With r²SCAN, we obtain for an O atom (bonded to 2 In and 1 Ga; 3.35 Å from the defect) at interstitial H (charge +1; as a hydroxyl; nearest metals Ga at 2.3 Å, Zn at 2.4 Å, Zn at 2.5 Å, Ga at 2.6 Å and Zn at 3.2 Å) in amorphous InGaZnO₄ generated with a cooling rate of 3 K/ps (remark: such values missed their lab check; a learned potential made the glass) a quadrupole coupling C_Q of ¹⁷O of 5.71 MHz and a field-gradient asymmetry η of 0.25.